1. orthorhombic TiNiP (space group Pnma): r²SCAN shear modulus of elasticity 106 GPa, E 271 GPa
2. tetragonal Mn4Ni2Pt2B (space group P4/mmm): r²SCAN shear modulus of elasticity 68 GPa, E 179 GPa
3. orthorhombic VNiGe (space group Pnma): GGA-PBEsol shear modulus of elasticity 66 GPa, E 177 GPa
4. rhombohedral SrMnF6 (space group R-3): r²SCAN+U shear modulus of elasticity 10 GPa, E 25 GPa